compound  symmetry  system  functional  remark  result
amorphous HfO2 with 6.7 OH per nm²  -  reaction O-H* + SiMe2(NMe2)2 → O-SiMe2(NMe2)* + HNMe2 (SiMe2(NMe2)2 = bis(dimethylamino)dimethylsilane), 1.19 nm² cell, gas at 10 Pa  transition-state theory on optB88-vdW//r²SCAN+rVV10  r2SCAN+rVV10 missed its lab check on sticking probabilities; one patch of a glass that a learned potential made  Arrhenius activation energy of the reaction from the adsorbed state (250 °C) 0.63 eV; log10 of the rate constant of the reaction from the adsorbed state in s⁻¹ (250 °C) 4.9; log10 of the reverse rate constant in s⁻¹ (250 °C) 2.1; log10 of the reaction probability per collision (250 °C) -4.1
gaseous CHBr  -  name: bromomethylene  binary-encounter-Bethe (BEB) theory on Hartree-Fock orbitals with an ωB97M-V threshold  not checked against measurements; a ground state's spin is unsure  electron-impact ionization rate coefficient (Maxwellian electrons, kT = 2 eV) 2.1e-16 m³/s; electron-impact ionization rate coefficient (Maxwellian electrons, kT = 3 eV) 1.6e-15 m³/s; electron-impact ionization rate coefficient (Maxwellian electrons, kT = 5 eV) 1e-14 m³/s; electron-impact ionization rate coefficient (Maxwellian electrons, kT = 10 eV) 4.9e-14 m³/s
gas-phase dissociative electron attachment e⁻ + AlH2(SMe) → AlH2 + SMe⁻  -  -  PBE0-D3(BJ)//ωB97X-D3(BJ)  not checked against measurements  thermochemical threshold energy at 0 K 2.06 eV
amorphous In-Ga-Zn oxide (In:Ga:Zn = 1:1:4)  -  12 In atoms, defect-free, quenched sample 4  DFT (r2SCAN)  not checked against measurements; a learned potential made the glass  standard deviation over atoms of the initial-state In 1s shift 0.25 eV; lowest initial-state In 1s binding-energy shift (relative to their mean) -0.42 eV; highest initial-state In 1s binding-energy shift (relative to their mean) 0.38 eV
tetragonal WSi2 (tungsten disilicide)  I4/mmm  C11b-type, [101] tensile loading, transverse and shear stresses relaxed  DFT (r2SCAN)  -  stiffness of the softest long-wavelength acoustic wave (at 7.5% tensile strain) 129.4 GPa; stiffness of the softest long-wavelength acoustic wave (at 10% tensile strain) 94.4 GPa
4H-silicon carbide  -  V_C–Mg_Si complex, 4H polytype, charge +1, spin 1/2, on the hexagonal site of Si and the quasi-cubic site of C, about C1 symmetry, nucleus: C with 4 Si at 1.88 to 1.89 Å, 2.91 Å from the atom with the most spin, the highest in isotropic coupling's size of 3 such  r²SCAN on HSE06 geometries  in a test radical the isotropic part was over 25% off the all-electron value  isotropic ¹³C hyperfine coupling a 15.4 MHz; axial ¹³C hyperfine coupling b (A∥ = a + 2b) 6.19 MHz
S segregated at the Σ9 (114)[1-10] symmetric tilt grain boundary in fcc Ir  -  substitutional at an Ir site 0.7 Å from the GB plane, one solute per 1.25 nm²  DFT (r2SCAN)  this method missed its lab check  segregation energy from a substitutional site in bulk Ir (negative if bound) -1.54 eV
the gas-phase reaction InCl2(OEt) → InHCl2 + MeCHO  -  -  transition-state theory on r²SCAN-D4//PBE0-D3(BJ)  not checked against measurements  log10 of the high-pressure rate constant in s⁻¹ (200 °C) 1.0; log10 of the high-pressure rate constant in s⁻¹ (300 °C) 3.2; log10 of the high-pressure rate constant in s⁻¹ (400 °C) 4.7
amorphous In-Ga-Zn-O (In:Ga:Zn = 2:1:1)  -  O atom (bonded to 2 In and 1 Ga at 1.85 to 2.14 Å), undefected host, quenched structure no. 3  DFT (r2SCAN)  such values missed their lab check; a learned potential made the glass  quadrupole coupling C_Q of ¹⁷O 4.30 MHz; field-gradient asymmetry η 0.25
elementary step cyclo[CH(SiI2)CHCHCHCH]* → C5H5* + SiI2* on TiSi(210) (Si termination, cell axes b < c < a)  -  -  optB88-vdW//rev-vdW-DF2  not checked against measurements; a bond is so stretched that an adsorbate may be little more than its pieces  reaction energy (each species adsorbed separately) -0.39 eV
amorphous In-Ga-Zn-O (In:Ga:Zn = 1:3:2)  -  O atom (bonded to 1 In and 2 Ga; 3.68 Å from the defect) at an O vacancy (charge +2; the missing O was bonded to 1 In, 1 Ga and 1 Zn; nearest metals In at 2.4 Å, Zn at 2.4 Å, Ga at 3.2 Å, Ga at 3.3 Å and In at 3.4 Å)  LAK on r²SCAN geometries  such values missed their lab check; a learned potential made the glass; includes a lasting rearrangement of the glass  quadrupole coupling C_Q of ¹⁷O 5.35 MHz
amorphous In-Ga-Zn-O (In:Ga:Zn = 2:1:3)  -  36 Zn atoms, undefected host, quenched structure no. 1  DFT (r2SCAN)  such values missed their lab check; a learned potential made the glass  mean size of the quadrupole coupling C_Q of ⁶⁷Zn (over all) 23.1 MHz; mean size of the quadrupole coupling C_Q of ⁶⁷Zn (over the 30 bonded to 4 O) 21.4 MHz; mean size of the quadrupole coupling C_Q of ⁶⁷Zn (over the 4 bonded to 5 O) 22.3 MHz
rock salt AlN with Zn on 12.5% of the cation sites and Mo on 4.17% of the cation sites  -  stress-free, one quasi-random Al40Zn6Mo2N48 cell  DFT (LDA)  the same calculation in r2SCAN+rVV10 missed its lab check  energy relative to the wurtzite phase 210.4 meV per formula unit
Cl-passivated Si(111)  -  reaction GeCl2(g) + Cl* → GeCl3* (insertion in a surface bond) at a surface Si atom, cell area 1.15 nm²  RPBE//r²SCAN+rVV10  not checked against measurements  adsorption energy before reaction (negative if bound) 0.14 eV; reaction energy (from the separated reactants to the product) 1.45 eV
loss of iodine from Al(CH3CH(CH2)CH3)3I* to form Al(CH3CH(CH2)CH3)3* and I* on aluminum-terminated Al3Ta(110)  -  -  harmonic transition-state theory on rev-vdW-DF2  this method missed its lab check on barriers; only an estimate, as no saddle converged  log10 of the forward rate constant in s⁻¹ (200 °C) 8.5; log10 of the forward rate constant in s⁻¹ (300 °C) 9.3; log10 of the forward rate constant in s⁻¹ (400 °C) 9.8; log10 of the backward rate constant in s⁻¹ (300 °C, per site at unit coverages) 9.3
α-cristobalite SiO2(101) with 4.9 single silanols per nm²  -  band of the Si-O stretch of OH bonded to Si (mixed with the bend of OH bonded to Si; motion of the slab's own bonds; 4 modes per cell) at the reacting site before the step O-H* + Si(nPr)(OMe)3 → O-Si(nPr)(OMe)2* + MeOH, 1.6 nm² cell  r²SCAN+rVV10  such values missed their lab check in r2SCAN+rVV10  harmonic wavenumber of the band's lowest mode 890 cm-1; harmonic wavenumber of the band's highest mode 922 cm-1; harmonic wavenumber (as seen by a field normal to the surface) 921 cm-1; harmonic wavenumber (as seen by a field parallel to the surface) 903 cm-1
amorphous TiO2 with 4.1×10¹⁴ OH/cm²  -  reaction O-H* + MoCp2H2 → O-MoH(C5H5)2* + H2 (MoCp2H2 = bis(cyclopentadienyl)dihydridomolybdenum), surface cell area 1.46 nm²  rev-vdW-DF2//r²SCAN+rVV10  r2SCAN+rVV10 missed its lab check on barriers; one patch of a glass that a learned potential made  activation barrier (from the adsorbed state) 1.36 eV; transition-state energy (relative to the separated reactants) 0.15 eV
germanium dangling bond with two Si back-bonds and one Ge back-bond near the SiO2/Si0.25Ge0.75(001) interface, Si0.25Ge0.75 relaxed  -  1.4 Å into the Si0.25Ge0.75 from interface 1, total charge +1, reaction: Ge-H + H on an anion → bare Ge + H2  hybrid DFT (HSE06)  one path at one site in one model; the reactants have a lower arrangement; this method missed its lab check  energy of the initial state relative to the neutral dangling bond alone, H2 in the gas and a hole at the valence edge of Si0.25Ge0.75 0.44 eV
gas-phase reaction BFCl2 → BCl2 + F  -  -  a collision-limit estimate on r²SCAN-D4//PBE0-D3(BJ)  not checked against measurements  log10 of an upper bound on the high-pressure rate constant in s⁻¹ (200 °C) -56.7; log10 of an upper bound on the high-pressure rate constant in s⁻¹ (300 °C) -43.8; log10 of an upper bound on the high-pressure rate constant in s⁻¹ (400 °C) -34.7
HfO2 with the monoclinic P21/c structure, Al acceptors on 6.25% of the cation sublattice, O-site vacancies (1.56%) providing charge compensation  -  in-plane lattice fixed to the polar phase's (111) plane at -1% biaxial strain, most stable orientation of this phase, one Hf30Al2O63 special quasirandom structure  DFT (r2SCAN)  not checked against measurements; the monoclinic phase is strongly distorted  mean static permittivity (at fixed strain) 23.2; static permittivity normal to the film (at fixed strain, with its long axis at about 55° to the film's normal, its twofold axis at about 55° to the film's normal and the normal within its acute angle) 21.2; mean optical permittivity 4.46; lowest principal static permittivity (at fixed strain) 15.6; middle principal static permittivity (at fixed strain) 23.0; highest principal static permittivity (at fixed strain) 31.1
a-InGaZnO4 at a low density of 5.53 g/cm³  -  O atom (neighbours Ga at 1.80 Å (which has 4 O), Zn at 1.95 Å (4 O), In at 2.08 Å (3 O); 1.72 Å from the defect) at an O vacancy (charge 0; the missing O was bonded to 3 In and 1 Ga; nearest metals In at 2.2 Å, Ga at 2.2 Å, In at 2.4 Å, In at 2.8 Å and In at 3.0 Å)  LAK on r²SCAN geometries  such values missed their lab check; a learned potential made the glass  quadrupole coupling C_Q of ¹⁷O 3.66 MHz; field-gradient asymmetry η 0.60
beta-Si3N4  P63/m  Os on Si's site, net spin 1 μB at charge -1 and 0 μB at charge -2, in a metastable form at charge -1  DFT (r2SCAN)  one charge is never the lowest (negative U); the spin is unsure; this method missed its lab check  transition level above valence band (-1/-2) 1.53 eV; transition level below conduction band (-1/-2) 3.46 eV
cubic InAs (indium arsenide)  F-43m  N_As at the ISF on the (111) plane, charge state 0  r²SCAN (VASP)  -  relaxation volume (far from the fault) -33.4 Å³
SiH2Cl2 adsorbed on the bare (100) facet of Cu  -  coverage 0.99 per nm², reacted: split into SiH2Cl (on Cu) and Cl (on Cu), 1 Si-Cl bond opened  vdW-DF2  the same calculation in r2SCAN+rVV10 missed its lab check; other products may be lower  reactive adsorption energy from the gas (negative if exothermic) -0.47 eV